Simulation summary

AsBeGaTe in P3m1, No. 156 by HSE → complexity factor of the electrons in HSE06 1, electron mass in HSE06, in the lightest direction 0.11 mₑ, electron mass in HSE06, in the heaviest direction 0.17 mₑ, least vertical distance from the electrons' band to the next, near its edge, in HSE06 2.25 eV, assured complexity factor of the electrons in HSE06 1, assured density-of-states mass of the electrons in HSE06 0.12 mₑ
BMnSi in I4mm, No. 107 by HSE → complexity factor of the electrons in HSE06 2.6, electron mass in HSE06, in the lightest direction 0.52 mₑ, electron mass in HSE06, in the heaviest direction 0.75 mₑ, least vertical distance from the electrons' band to the next, near its edge, in HSE06 1.08 eV, assured complexity factor of the electrons in HSE06 2.6, assured density-of-states mass of the electrons in HSE06 1.25 mₑ
AsGeSi in R-3m, No. 166 by HSE → complexity factor of the electrons in HSE06 7.2, electron mass in HSE06, in the lightest direction 0.25 mₑ, electron mass in HSE06, in the heaviest direction 0.46 mₑ, least vertical distance from the electrons' band to the next, near its edge, in HSE06 0.20 eV, assured complexity factor of the electrons in HSE06 7.2, assured density-of-states mass of the electrons in HSE06 1.10 mₑ
Be₂HgTe₄Zn in P-4m2, No. 115 by HSE → complexity factor of the electrons in HSE06 1, electron mass in HSE06, in the lightest direction 0.21 mₑ, electron mass in HSE06, in the heaviest direction 0.41 mₑ, least vertical distance from the electrons' band to the next, near its edge, in HSE06 0.85 eV, assured complexity factor of the electrons in HSE06 1, assured density-of-states mass of the electrons in HSE06 0.32 mₑ
Li4YZnP3 in R3m by HSE → complexity factor of the electrons in HSE06 5.4, electron mass in HSE06, in the lightest direction 0.35 mₑ, electron mass in HSE06, in the heaviest direction 1.02 mₑ, least vertical distance from the electrons' band to the next, near its edge, in HSE06 1.48 eV, assured complexity factor of the electrons in HSE06 5.4, assured density-of-states mass of the electrons in HSE06 1.39 mₑ
Cd₃STe₂ in Cmc2₁, No. 36 by HSE → complexity factor of the electrons in HSE06 0.9, electron mass in HSE06, in the lightest direction 0.11 mₑ, electron mass in HSE06, in the heaviest direction 0.13 mₑ, least vertical distance from the electrons' band to the next, near its edge, in HSE06 0.97 eV, assured complexity factor of the electrons in HSE06 0.9, assured density-of-states mass of the electrons in HSE06 0.12 mₑ
AlSi4C4N in Pmc21 by HSE → complexity factor of the electrons in HSE06 2.2, electron mass in HSE06, in the lightest direction 0.26 mₑ, electron mass in HSE06, in the heaviest direction 2.68 mₑ, least vertical distance from the electrons' band to the next, near its edge, in HSE06 0.24 eV, assured complexity factor of the electrons in HSE06 2.2, assured density-of-states mass of the electrons in HSE06 0.77 mₑ
InPSSi in Pmn2₁, No. 31 by HSE → complexity factor of the electrons in HSE06 2.2, electron mass in HSE06, in the lightest direction 0.27 mₑ, electron mass in HSE06, in the heaviest direction 1.28 mₑ, least vertical distance from the electrons' band to the next, near its edge, in HSE06 0.22 eV, assured complexity factor of the electrons in HSE06 2.2, assured density-of-states mass of the electrons in HSE06 0.71 mₑ
rock-salt PbSe in Fm-3m by HSE → complexity factor of the electrons in HSE06 3, electron mass in HSE06, in the lightest direction 0.07 mₑ, electron mass in HSE06, in the heaviest direction 0.07 mₑ, least vertical distance from the electrons' band to the next, near its edge, in HSE06 1.57 eV, assured complexity factor of the electrons in HSE06 3, assured density-of-states mass of the electrons in HSE06 0.15 mₑ
stannite-type Ag₂S₄SnZn by HSE → complexity factor of the electrons in HSE06 0.9, electron mass in HSE06, in the lightest direction 0.18 mₑ, electron mass in HSE06, in the heaviest direction 0.23 mₑ, least vertical distance from the electrons' band to the next, near its edge, in HSE06 2.07 eV, assured complexity factor of the electrons in HSE06 0.9, assured density-of-states mass of the electrons in HSE06 0.19 mₑ
Al₃As₄Ga in P6₃mc, No. 186 by HSE → complexity factor of the electrons in HSE06 2.1, electron mass in HSE06, in the lightest direction 0.25 mₑ, electron mass in HSE06, in the heaviest direction 0.63 mₑ, least vertical distance from the electrons' band to the next, near its edge, in HSE06 0.01 eV, assured complexity factor of the electrons in HSE06 1.1, assured density-of-states mass of the electrons in HSE06 0.15 mₑ
HgP₄ in R-3m, No. 166 by HSE → complexity factor of the electrons in HSE06 9.8, electron mass in HSE06, in the lightest direction 0.06 mₑ, electron mass in HSE06, in the heaviest direction 0.43 mₑ, least vertical distance from the electrons' band to the next, near its edge, in HSE06 0.73 eV, assured complexity factor of the electrons in HSE06 9.8, assured density-of-states mass of the electrons in HSE06 0.39 mₑ